DFT results

formula & space group & system & functional & remark & result \\
\hline
thortveitite-type Sc$_{2}$Si$_{2}$O$_{7}$ & - & scandium-site iridium (Ir$_{\mathrm{Sc}}$), 1 out of 6 & r2SCAN & - & lattice parameter a 6.512 Å; cell length b 8.492 Å; unit-cell parameter c 4.680 Å; ⟨d$_{NN}$⟩ (dopant site, 6-fold coordination) 2.093 Å; change in average atomic volume -0.615 % \\
Sr2Au2Sb & C2/m & - & r2SCAN & - & lattice parameter a 9.969 Å; cell length b 6.728 Å; unit-cell parameter c 4.650 Å \\
Cu2HgSnS2Se2 & C2 & Br substituting for S, 1 in 8 & r2SCAN & - & lattice parameter a 12.79 Å; cell length b 5.731 Å; unit-cell parameter c 5.754 Å; ⟨d$_{NN}$⟩ (dopant site, 4-fold coordination) 2.769 Å; change in average atomic volume 2.181 % \\
I5 In4 Rb1 & I4/m & - & HSE06 & - & lattice parameter a 11.26 Å; unit-cell parameter c 7.125 Å; ρ$_{calc}$ 4.335 g/cc; mean nearest-neighbour (NN) spacing 3.490 Å; shortest nearest-neighbor distance 3.472 Å \\
Fe1 Ir3 & Pm$\bar{3}$m & iron-site cadmium (Cd$_{\mathrm{Fe}}$), 1 out of 8 & PBEsol & doubtful & lattice parameter a 3.782 Å; ⟨d$_{NN}$⟩ (dopant site, 12-fold coordination) 2.756 Å; change in average atomic volume 3.124 % \\
W & - & substitutional lanthanum dopant (La$_{\mathrm{W}}$), 1 out of 32 & r2SCAN & - & lattice parameter a 3.185 Å; ⟨d$_{NN}$⟩ (dopant site, 8-fold coordination) 2.798 Å; change in average atomic volume 1.595 % \\
Al1 Cu1 Pd1 Zn1 & - & (110)-cut slab, thickness t ≈ 11 Å & PBEsol & - & lattice parameter a 4.222 Å; cell length b 5.971 Å; mean nearest-neighbour (NN) spacing 2.546 Å; vertical distance between the top and bottom atoms 8.622 Å \\
Cd1 Ga1 N1 O1 & Pca2$_{1}$ & gallium-site lead (Pb$_{\mathrm{Ga}}$), 1 out of 8 & r2SCAN & - & lattice parameter a 5.877 Å; cell length b 6.973 Å; unit-cell parameter c 5.433 Å; ⟨d$_{NN}$⟩ (dopant site, 4-fold coordination) 2.168 Å; change in average atomic volume 3.700 % \\